We ran r²SCAN on r²SCAN+rVV10 geometries on a C atom (bonded to 2 H and 2 C; one of 2 alike) of intact adsorbed BuNH2 on Cl–Si(100)(2×1) with one Si–Cl bond per dimer atom (coverage 0.85 per nm²) and found that its net Bader charge of the carbon atom in the ground state is 0.03 e, its atoms-in-molecules (AIM) charge on C with the core vacancy present and its charge counted is -1.05 e, its increase in the adsorbate's Bader electron population with the core hole (an overestimate of the charge transfer) is 0.09 and its range of initial-state C 1s core-level shifts among like atoms (max − min) is 0.27 eV.

When the gas-phase ligand exchange Rh(acac)(cod) + Al(CH3)3 → Rh(CH3)(cod) + Al(acac)(CH3)2 (acac: acetylacetonate, cod: 1,5-cyclooctadiene) is calculated with ωB97X-D3(BJ), the relative entropy ΔS of the singlet TS in step 2 of 2 at 298 K and 1 bar (separated reactants as zero) is -211.7 J/(mol K) and the ZPE correction to the TS enthalpy relative to the isolated reactants (singlet surface, step 2 of 2) is 8.9 kJ/mol.

When the gas-phase reaction SiI2(CH3)2 → SiI2CH3 + CH3 is calculated with a collision-limit estimate on CCSD(T)//PBE0-D3(BJ) with Lindemann falloff (remark: not checked against measurements), the upper-limit log10 k (k in s⁻¹) at 300 °C with 100 Pa of N2 as bath gas is -14.7.

We ran ωB97X-D3(BJ) on the transition state of the gas-phase reaction HF + Si(OH)3(Si(OH)3) → SiH(OH)3 + SiF(OH)3 (singlet path; second reactant: a molecular model of an oxygen vacancy, which is an Si-Si bond; surface modeled: silica) and found that its absolute value of the imaginary frequency is 1053 cm⁻¹, its additional inter-reactant H–Si bond distance is 1.73 Å, its MBO(H–Si) for the additional bond between reactants 1 and 2 is 0.27 and its Hirshfeld charge of the first reactant fragment is -0.20 e.